Al-substituting Cu at the [001] symmetric tilt Σ5 (310) grain boundary in CsCl-type RuAl, replacing aluminum 2.6 Å from the grain-boundary plane, one solute atom for every 0.84 nm² by r²SCAN (remark: not checked against measurements) → impurity segregation energy with respect to a substitutional lattice site in bulk RuAl (negative if bound) 0.04 eV